First-principles data

Calculations on Li3PO4 [I-42m] with DFT (r2SCAN) yield a magnetic moment per atom of 0.00 μB per atom.
Calculations on orthorhombic Cs₂ZrBi₂ [Ibam, No. 72] with DFT (PBE) yield a magnetic moment per atom of 0.00 μB per atom.
With r2SCAN+rVV10, we obtain for hexagonal SrHgCdF₆ [P-6, No. 174] a magnetic moment per atom of 0.00 μB per atom.
With hybrid DFT (HSE06), we obtain for tetragonal NaAg₅F₄ [I4mm, No. 107] a magnetic moment per atom of 0.00 μB per atom.
With r2SCAN+U+rVV10, we obtain for orthorhombic CsNiWCl₆ [Pmma, No. 51] a magnetic moment per atom of 0.00 μB per atom.
Calculations on monoclinic Tl₂BiF₅ [P2₁/m, No. 11] with DFT (r2SCAN) yield a magnetic moment per atom of 0.00 μB per atom.
Calculations on Zn3FeTe4 [P-4m2] with DFT (r2SCAN) yield a magnetic moment per atom of 0.00 μB per atom.
Calculations on CsKSr2F6 [Pmc21] with DFT (r2SCAN) yield a magnetic moment per atom of 0.00 μB per atom.
Calculations on Ba3In2Sn2 [P42/mnm] with DFT (r2SCAN) yield a magnetic moment per atom of 0.00 μB per atom.
With DFT (r2SCAN), we obtain for tetragonal Eu(NH₂)₂ [I4₁/amd, No. 141] a magnetic moment per atom of 0.99 μB per atom.
With r2SCAN+U, we obtain for trigonal Na₄MnOF₄ [P3m1, No. 156] a magnetic moment per atom of 0.00 μB per atom.
Calculations on trigonal Cs₂Mn₅O₉ [P-3m1, No. 164] with DFT (PBEsol) yield a magnetic moment per atom of 0.00 μB per atom.
With DFT (PBE), we obtain for LuIr2Ge2 [P4/nmm] a magnetic moment per atom of 0.00 μB per atom.
Calculations on monoclinic Ti₂ClF₅ [C2/m, No. 12] with r2SCAN+rVV10 yield a magnetic moment per atom of 0.25 μB per atom.
Calculations on PuNi3-type YNi₃ with DFT (r2SCAN) yield a magnetic moment per atom of 0.16 μB per atom. Measurements on it find a saturation moment per atom of 0.03 μB (magnetic measurement).
With hybrid DFT (HSE06), we obtain for Li2ZnB2O5 [P1] a magnetic moment per atom of 0.00 μB per atom.
Calculations on cubic Li₂BeF₄ [Fd-3m, No. 227] with DFT (PBE) yield a magnetic moment per atom of 0.00 μB per atom.
Calculations on Cs5V3F11 [C2/m] with r2SCAN+U yield a magnetic moment per atom of 0.00 μB per atom.
Calculations on cubic Li₂YBi [Fm-3m, No. 225] with DFT (r2SCAN) yield a magnetic moment per atom of 0.00 μB per atom.
With DFT (r2SCAN), we obtain for tetragonal NdAgAs₂ [P4/nmm, No. 129] (remark: 4f moments left out) a magnetic moment per atom of 0.00 μB per atom.
With DFT (r2SCAN), we obtain for In9Pb2Bi9 [Pmm2] a magnetic moment per atom of 0.00 μB per atom.
Calculations on CrPt6Ge [Fm-3m] with DFT (PBE) yield a magnetic moment per atom of 0.38 μB per atom.
Calculations on monoclinic Ba₂TiOF₆ [Cc, No. 9] with DFT (PBE) yield a magnetic moment per atom of 0.00 μB per atom.
With hybrid DFT (HSE06), we obtain for BaSrSn [Pnma] a magnetic moment per atom of 0.00 μB per atom.
With r2SCAN+rVV10, we obtain for tetragonal KCrIBr₂ [P4/mbm, No. 127] a magnetic moment per atom of 0.80 μB per atom.
Calculations on ZrTe5 [Cmcm] with DFT (PBE) yield a magnetic moment per atom of 0.00 μB per atom.
Calculations on RbNbBr6 [C2/c] with DFT (PBE) yield a magnetic moment per atom of 0.00 μB per atom.
With r2SCAN+D4, we obtain for triclinic PCl₆ [P-1, No. 2] a magnetic moment per atom of 0.00 μB per atom.
With r2SCAN+rVV10, we obtain for Mn4OSe3 [P-4m2] a magnetic moment per atom of 0.00 μB per atom.
With r2SCAN+rVV10, we obtain for rhombohedral KSiO(OH)₃ [R3, No. 146] a magnetic moment per atom of 0.00 μB per atom.
Calculations on rhombohedral Cs₂NaLuCl₆ [R-3m, No. 166] with r2SCAN+rVV10 yield a magnetic moment per atom of 0.00 μB per atom.
Calculations on cubic Co₈TiS₈ [Fm-3m, No. 225] with DFT (PBEsol) yield a magnetic moment per atom of 0.00 μB per atom.